- ZrTi3O8 [P-4m2], -3.6% biaxial strain in the (110) plane: r²SCAN average electron effective mass 0.69 m_0
- Zr3Si3N8 [P-6]: BLYP average electron effective mass 0.49 m_0
- tetragonal LaOCl [P4/nmm], +3% isotropic strain within the (100) plane: GGA-PBE average electron effective mass 1.03 m_0
- Rb2Ni3S4 [Fmmm], -2.25% strain along [010], no Poisson relaxation: GGA-PBEsol average electron effective mass 1.04 m_0
- ZrPtS2Se2, sheet, +4.5% uniaxial strain along a shortest lattice vector: GGA-PBEsol average electron effective mass 0.44 m_0
- BaCaHf2O6 [P4/mmm]: GGA-PBEsol average electron effective mass 0.47 m_0
- AlF3 [Pm-3m], +2% isotropic strain within the (001) plane: r2SCAN+D3(BJ) average electron effective mass 0.55 m_0
- TiSiC2 [Cm], -2.4% isotropic strain within the (001) plane: r²SCAN (remark: doubtful) average electron effective mass 0.57 m_0
- GeSi2N4 [Cc], -0.75% isotropic strain within the (001) plane: mBJ average electron effective mass 0.46 m_0
- Mo2SSe3 [Imm2], +2% isotropic strain within the (010) plane: r2SCAN+D3(BJ) average electron effective mass 0.61 m_0
- RbAgAu6S4 [Cm], +2% strain along [010], no Poisson relaxation: GGA-PBE average electron effective mass 0.37 m_0
- SrZrO3 [Pm-3m], with the lattice vectors of SrTiO3: GGA-PBE average electron effective mass 0.45 m_0
- NaLiY2Te4 [Cm]: GGA-PBEsol average electron effective mass 0.39 m_0
- pyrochlore Y2Ge2O7 [Fd-3m], -1.2% [111] uniaxial strain: LAK average electron effective mass 0.35 m_0
- BaSnF6 [R-3], +0.75% isotropic strain within the (0001) plane: mBJ average electron effective mass 0.96 m_0
- Y2Si2O7 [P2_1/m], +1% [100] uniaxial strain: GGA-PBE average electron effective mass 0.48 m_0
- MgZn4S3Se2 [R3m], +2.4% strain along [1-100], no Poisson relaxation: GGA-PBE average electron effective mass 0.14 m_0
- YIn4N5 [I4/m]: r²SCAN average electron effective mass 0.13 m_0
- LuTaO4 [Pmn2_1], with the lattice vectors of ScTaO4: r²SCAN (remark: doubtful: the result may have an error that comes from the set-up or the analysis) average electron effective mass 0.78 m_0
- KLaZr2O6 [I-42m], +1.6% biaxial strain in the (001) plane: GGA-PBE average electron effective mass 1.42 m_0
- HfZr3O8 [I-42m], -0.75% biaxial strain in the (110) plane: r²SCAN average electron effective mass 0.83 m_0
- CdSnO2 [P4/nmm], at 2 GPa: DFT-LDA average electron effective mass 0.58 m_0
- Bi2Te2S, nanosheet, +2% in-plane biaxial strain: GGA-PBEsol average electron effective mass 0.09 m_0
- LaAlO3 [Imma], -1% biaxial strain in the (001) plane: GGA-PBEsol average electron effective mass 0.62 m_0
- ZnGeCS [Pmm2]: GGA-PBEsol (remark: doubtful: the gap is so narrow that the bands may be inverted) average electron effective mass 0.26 m_0
- HfGeO4 [Pmmn]: AM05 average electron effective mass 0.27 m_0
- BaSn3O4 [Cm]: DFT-LDA average electron effective mass 0.50 m_0
- AlB2N3 [R32], at 1 GPa: rVV10 (remark: doubtful) average electron effective mass 0.71 m_0
- WSSe, nanosheet, +1.6% in-plane biaxial strain: GGA-PBE average electron effective mass 0.31 m_0
- AlSbO4 [P3_221]: GGA-PBEsol average electron effective mass 0.47 m_0
- Hf3ZrS7Se [Cm]: PBE+D3(BJ) (remark: doubtful) average electron effective mass 0.50 m_0
- MoSeTe [P-6m2]: GLLB-SC average electron effective mass 0.68 m_0